When Ag1 Ge1 In1 Se4 (I-4, #82) (+0.5% [001] uniaxial strain) is calculated with PBEsol, the energy relative to the unstrained structure is 0.060 meV atom⁻¹ and the uniaxial stress σ (positive in tension) is 0.152 GPa.

When F3 H1 Na4 (Pm-3m, #221) is calculated with HSE06, the calculated minimum direct band gap is 6.944 eV.

When Al1 Fe4 Si2 V1 (R-3m, #166) is calculated with r2SCAN, the lowest zone-center optical phonon frequency (negative if imaginary) is 212.0 cm-1.

When Lu1 Na1 O6 Sb2 (R3, #146) (in the unit cell of NaLuBi2O6) is calculated with HSE06, the calculated energy band gap is 2.66 eV.

When Co7In (Fm-3m) (on the lattice of Rh7In) is calculated with TM, the total magnetic moment per atom is 1.50 μ_B/atom.

When Ag2 B1 Sc1 Se4 (I-4, #82) is calculated with PBEsol, the bulk modulus B0 is 68 GPa.

When Cu2 Ga1 Y2 (Cmmm, #65) is calculated with r²SCAN+rVV10, the heat of formation is -0.43 eV per atom.

When Co1 Ir1 Mg1 Zr1 (F-43m, #216) is calculated with LDA, the V/N is 14.9 Å3/atom.

When Si7C (Pmm2) (-2.4% uniaxial strain along [100], other dimensions held) is calculated with vdW-DF2, the energy relative to the unstrained structure is 6.405 meV atom⁻¹ and the uniaxial stress σ (positive in tension) is -4.609 GPa.

When S2 Se2 Sn1 Zn2 (C2, #5) is calculated with r2SCAN, the V/N is 24.2 Å3/atom.

When CaAg2Se2 (P-3m1) is calculated with PBEsol, the direction-averaged hole mass mh (harmonic mean) is 0.195 m₀, the Hill shear modulus is 24.19 GPa, the Young's modulus E in the Hill approximation is 64.08 GPa, the elastic stiffness constant C11 is 96.44 GPa and the elastic stiffness constant C12 is 48.13 GPa.

When Ti4Nb3 (R-3m) is calculated with PBEsol, the electronic density of states near the Fermi level (within about 0.2 eV) is 1.510 states/eV per atom, the Hill shear modulus is 25.38 GPa, the Young's modulus E in the Hill approximation is 71.67 GPa, the elastic stiffness constant C11 is 184.4 GPa, the elastic stiffness constant C12 is 99.72 GPa and the elastic stiffness constant C13 is 118.1 GPa.